{"formula": "Y2GaS", "sg": "Cmcm", "xc": "r²SCAN+rVV10", "ρ [g/cc]": 5.21, "formation energy with respect to competing phases [meV atom⁻¹]": 3, "cohesive energy (E_coh) [eV/atom]": 5.26, "DOS at the Fermi level [per eV per atom]": 0.38}
{"formula": "Hf4ON", "sg": "P21/c", "xc": "r2SCAN meta-GGA", "ρ [g/cc]": 13.49, "formation energy with respect to competing phases [meV atom⁻¹]": 41, "cohesive energy (E_coh) [eV/atom]": 7.13, "DOS at the Fermi level [per eV per atom]": 0.43}
{"formula": "AuAlSe2 (gold aluminum selenide)", "sg": "I-42d, no. 122", "xc": "r²SCAN+rVV10", "ρ [g/cc]": 6.63, "formation energy with respect to competing phases [meV atom⁻¹]": 114, "cohesive energy (E_coh) [eV/atom]": 3.77}
{"formula": "Zr6O2N", "sg": "Pnnm", "xc": "r2SCAN meta-GGA", "ρ [g/cc]": 6.84, "formation energy with respect to competing phases [meV atom⁻¹]": 20, "cohesive energy (E_coh) [eV/atom]": 6.72, "DOS at the Fermi level [per eV per atom]": 0.50}